Computed values

Task: estimate the r²SCAN ΔSCF result for an O atom (neighbours In at 2.06 Å (which has 4 O), In at 2.10 Å (5 O), In at 2.21 Å (6 O); 2.65 Å from the defect) at an O vacancy (charge +2; the missing O was bonded to 3 In; nearest metals In at 2.1 Å, In at 2.2 Å, In at 2.5 Å, In at 3.4 Å and In at 3.8 Å) in amorphous In2O3 (remark: not checked against measurements; a learned potential made the glass; without the cell's charged background, about 0.2 eV higher per unit of positive charge).
Answer: core-level O 1s binding-energy shift (relative to its element's mean in the defect-free film) 0.29 eV

Task: estimate the r²SCAN ΔSCF on r²SCAN+rVV10 geometries result for an O atom (in HO4Ru; bonded to Ru, and to 2 Ge of the surface) of reacted RuO4 (turned into HO4Ru (with H from the slab, on Ge)) on Ge(100)-(2×1), with one OH and one H on each dimer, and every OH on the same side of the row (coverage 0.78 per nm²) (remark: not checked against measurements; other products may be lower).
Answer: core-level O 1s binding-energy shift (relative to O bonded to Ru in gaseous RuO4) -3.82 eV, initial-state part of the O 1s shift (relative to O bonded to Ru in gaseous RuO4) -1.88 eV and final-state (screening) part of the O 1s shift (relative to O bonded to Ru in gaseous RuO4) -1.94 eV

Task: estimate the HSE06 ΔSCF on r²SCAN+rVV10 geometries result for an O atom (in C5H7NiO2; bonded to C and Ni; one of 2 alike) of the adsorbed product of the step O-H* + Ni(acac)2 → O-Ni(acac)* + Hacac on α-cristobalite SiO2(101) with 4.9 single silanols per nm² (coverage 0.61 per nm²) (remark: not checked against measurements; the product may have lower forms).
Answer: core-level O 1s binding-energy shift (relative to O bonded to C and Ni in gaseous Ni(acac)2) 0.50 eV

Q: What does r²SCAN ΔSCF give for an O atom (neighbours Ga at 1.83 Å (which has 4 O), In at 2.06 Å (5 O), In at 2.08 Å (6 O); 2.65 Å from the defect) at an O vacancy holding one H (charge -1; as H on metal; the missing O was bonded to 1 In, 1 Ga and 1 Zn; nearest metals Ga at 1.5 Å, Zn at 1.7 Å, In at 2.3 Å, Zn at 3.0 Å and Zn at 3.3 Å) in low-density amorphous structure of InGaZnO<sub>4</sub> at 5.24 grams per cubic centimetre (remark: not checked against measurements; a learned potential made the glass; it may ionize in a larger cell; metals trap two of the electrons, and in HSE06 such forms are almost never as stable as charge +1; without the cell's charged background, about 0.2 eV higher per unit of positive charge)?
A: The core-level O 1s binding-energy shift (relative to its element's mean in the defect-free film) is 0.09 eV.

Q: What does HSE06 ΔSCF on r²SCAN geometries give for an O atom (of a hydroxyl; neighbours Zn at 2.04 Å (which has 4 O), Zn at 2.11 Å (5 O), Zn at 2.14 Å (4 O); H at 0.974 Å; 0.97 Å from the defect) at interstitial H (charge -1; as a hydroxyl; nearest metals Zn at 2.4 Å, Zn at 2.5 Å, Zn at 2.6 Å, Zn at 2.8 Å and In at 3.3 Å) in amorphous ternary oxide containing indium and zinc in a mole ratio of 1 to 1 (remark: a learned potential made the glass; it may ionize in a larger cell; metals trap two of the electrons, and in HSE06 such forms are almost never as stable as charge +1; without the cell's charged background, about 0.2 eV higher per unit of positive charge)?
A: The core-level O 1s binding-energy shift (relative to its element's mean in the defect-free film) is 0.90 eV.

Task: estimate the PBEsol ΔSCF on HSE06 geometries result for an O atom (bonded to 2 Si at 1.64 to 1.67 Å with an angle of 141°; 2.6 Å from the defect's centre; 0.4 Å into the Si from the interface) at a Si vacancy (charge -1; spin moment 1 μB; 2.9 Å into the Si from the interface) in a stack of SiO<sub>2</sub>/Si(110) (remark: atoms' shifts narrowly missed their lab check; one small model of the interface; the mean of any spin-split line).
Answer: core-level O 1s binding-energy shift (relative to the same atom without the defect) -0.23 eV

Q: What does HSE06 ΔSCF on r²SCAN geometries give for an O atom (neighbours Ga at 1.81 Å (which has 4 O), Ga at 1.82 Å (4 O), Ga at 1.92 Å (3 O); 3.01 Å from the defect) at an O vacancy (charge 0; the missing O was bonded to 3 Ga; nearest metals Ga at 1.6 Å, Ga at 1.6 Å, Ga at 2.7 Å, Ga at 3.1 Å and Ga at 3.6 Å) in a-Ga<sub>2</sub>O<sub>3</sub> (remark: not checked against measurements; a learned potential made the glass)?
A: The core-level O 1s binding-energy shift (relative to its element's mean in the defect-free film) is 0.00 eV.

Q: What does r²SCAN ΔSCF on HSE06 geometries give for an O atom (bonded to 1 H at 0.97 Å and 2 Si at 1.76 to 1.87 Å; bonded to the added H; 1.0 Å into the amorphous SiO2 from the interface at the Si face (0001) of 4H-SiC) at a regular C-C bond with added 2 H (charge +2; 0.1 Å into the 4H-SiC from the interface at the Si face (0001) of 4H-SiC) in a stack of SiO2 on the polar faces of 4H-SiC (model 4) (remark: atoms' shifts narrowly missed their lab check; one small model of the interface; a bond of the stack has broken; the named bond stays whole, and another breaks)?
A: The core-level O 1s binding-energy shift (relative to the same atom without the defect) is 4.07 eV.

Q: What does PBEsol ΔSCF on r²SCAN+rVV10 geometries give for an O atom (in C5H7CuO2; bonded to C and Cu, and to W of the surface) of the adsorbed product of the step Cu(acac)2 → Cu(acac)* + acac* on clean (110) surface of tungsten (surface coverage 0.88 nm⁻²) (remark: not checked against measurements; the product may have lower forms)?
A: The core-level O 1s binding-energy shift (relative to O bonded to 2 H in gaseous H2O, after adding the adsorbate-free surface's work function) is -3.95 eV.

Task: estimate the r²SCAN ΔSCF result for the O atom (of those within 4 Å) whose 1s level changes most at an O vacancy holding one H (charge +1) in amorphous In-Ga-Zn-O (In:Ga:Zn = 1:4:1) (remark: not checked against measurements; a learned potential made the glass; without the cell's charged background, about 0.2 eV higher per unit of positive charge; some sites include a lasting rearrangement of the glass).
Answer: core-level O 1s binding-energy shift (relative to its element's mean in the defect-free film, mean over 24 sites) 0.37 eV, core-level O 1s binding-energy shift (relative to its element's mean in the defect-free film, lowest of 24 sites) -0.53 eV, core-level O 1s binding-energy shift (relative to its element's mean in the defect-free film, highest of 24 sites) 1.03 eV, core-level O 1s binding-energy shift (relative to its element's mean in the defect-free film, mean over the 3 sites where it's bonded to 2 Ga and 1 Zn) -0.12 eV and core-level O 1s binding-energy shift (relative to its element's mean in the defect-free film, mean over the 9 sites where it's bonded to 3 Ga) 0.56 eV

Task: estimate the r²SCAN ΔSCF on HSE06 geometries result for an O atom (bonded to 3 Al at 1.80 to 1.90 Å; 2.9 Å from the defect's centre; 4.5 Å into the amorphous Al2O3 from the interface) at an O vacancy (charge 0; 1.9 Å into the amorphous Al2O3 from the interface) in a stack of a-Al<sub>2</sub>O<sub>3</sub> on (-201)-oriented β-Ga<sub>2</sub>O<sub>3</sub> (remark: atoms' shifts narrowly missed their lab check; one small model of the interface; the glass has partly ordered; includes this model's interface dipole).
Answer: core-level O 1s binding-energy shift (relative to the mean line inside the β-Ga2O3 without the defect) -0.93 eV

Task: estimate the r²SCAN ΔSCF result for a hydroxyl's O at interstitial H (charge -1; with two electrons trapped on metals) in amorphous In-Ga-Zn-O (In:Ga:Zn = 2:3:1) (remark: a learned potential made the glass; without the cell's charged background, about 0.2 eV higher per unit of positive charge; some sites may ionize in a larger cell; some sites aren't minima in HSE06; some sites include a lasting rearrangement of the glass; most sites are probably less stable than at charge +1).
Answer: core-level O 1s binding-energy shift (relative to its element's mean in the defect-free film, mean over the 3 sites where it's bonded to 3 In) 0.84 eV, core-level O 1s binding-energy shift (relative to its element's mean in the defect-free film, mean over the 7 sites where it's bonded to 1 In and 1 Ga) 0.64 eV and core-level O 1s binding-energy shift (relative to its element's mean in the defect-free film, mean over the 3 sites where it's bonded to 1 In and 1 Zn) 0.63 eV

Q: What does PBEsol ΔSCF on r²SCAN geometries give for Si replacing Hf complexed with Ti replacing Hf (SiHf–TiHf) in monoclinic HfO<sub>2</sub> (P2<sub>1</sub>/c) (charge 0, atom: O with 1 Si at 1.69 Å and 2 Hf at 2.31 to 2.37 Å, 1.7 Å from the defect) (remark: such values missed their lab check)?
A: The core-level O 1s binding-energy shift (relative to the same site in the perfect crystal) is 0.15 eV and the core-level O 1s binding-energy shift (relative to the mean over O's sites in the perfect crystal) is 0.39 eV.

Task: estimate the r²SCAN ΔSCF result for an O atom (bonded to 2 W at 2.14 to 2.15 Å and 2 Hf at 2.26 to 2.40 Å; 3.1 Å from the defect's centre; 1.5 Å into the amorphous HfO2 from the electrode's outer plane) at N on O's site (1.3 Å outside the electrode's outer plane) in a stack of W(110)–amorphous HfO<sub>2</sub>–W(110) junction with O added at an areal density of 6.2 nm⁻² (remark: atoms' shifts narrowly missed their lab check; one small model of the interface; the stack has a lower, rebuilt form).
Answer: core-level O 1s binding-energy shift (relative to the same atom without the defect) 0.17 eV

Task: estimate the PBEsol ΔSCF on HSE06 geometries result for an O atom (bonded to 2 Hf at 2.12 to 2.20 Å and 2 Zr at 2.15 to 2.21 Å; 2.4 Å from the defect's centre; 5.2 Å into the orthorhombic Hf0.5Zr0.5O2 from the interface) at an O vacancy (charge -2; 5.9 Å into the orthorhombic Hf0.5Zr0.5O2 from the interface) in a stack of orthorhombic Hf0.5Zr0.5O2(100) on amorphous SiO2 (remark: atoms' shifts narrowly missed their lab check; one small model of the interface; the alloy is an ordered stand-in).
Answer: core-level O 1s binding-energy shift (relative to the same atom without the defect) -0.19 eV, initial-state part of the O 1s shift (relative to the same atom without the defect) -0.11 eV and final-state (screening) part of the O 1s shift (relative to the same atom without the defect) -0.08 eV

Task: estimate the PBEsol ΔSCF on r²SCAN+rVV10 geometries result for an O atom (bonded to C, and to 2 Mo of the surface; one of 2 alike) of intact adsorbed Co(CO)3(NO) on clean (110) surface of molybdenum (surface coverage 0.89 nm⁻²) (remark: not checked against measurements).
Answer: core-level O 1s binding-energy shift (relative to O bonded to C in gaseous Co(CO)3(NO), after adding the adsorbate-free surface's work function) -3.81 eV

Q: What does PBEsol ΔSCF on HSE06 geometries give for an O atom (bonded to 1 H at 0.97 Å and 2 Al at 1.81 to 2.01 Å; bonded to the added H; 2.9 Å into the amorphous Al2O3 from the interface at the Ga face (0001) of GaN) at interstitial H (charge +1; 2.6 Å into the amorphous Al2O3 from the interface at the Ga face (0001) of GaN) in a stack of Al<sub>2</sub>O<sub>3</sub> on (0001) GaN (remark: atoms' shifts narrowly missed their lab check; one small model of the interface; the glass has partly ordered)?
A: The core-level O 1s binding-energy shift (relative to the same atom without the defect) is 2.40 eV, the initial-state part of the O 1s shift (relative to the same atom without the defect) is 2.16 eV and the final-state (screening) part of the O 1s shift (relative to the same atom without the defect) is 0.24 eV.

Q: What does HSE06 ΔSCF on r²SCAN geometries give for an O atom (neighbours Zn at 1.90 Å (which has 4 O), Zn at 2.02 Å (4 O), Zn at 2.04 Å (4 O), In at 2.07 Å (5 O); 2.38 Å from the defect) at an O vacancy (charge +2; the missing O was bonded to 2 In and 2 Zn; nearest metals Zn at 2.3 Å, Zn at 2.4 Å, In at 2.5 Å, In at 2.6 Å and Zn at 2.9 Å) in amorphous ternary oxide containing indium and zinc in a mole ratio of 1 to 3 (remark: not checked against measurements; a learned potential made the glass; without the cell's charged background, about 0.2 eV higher per unit of positive charge)?
A: The core-level O 1s binding-energy shift (relative to its element's mean in the defect-free film) is 0.61 eV.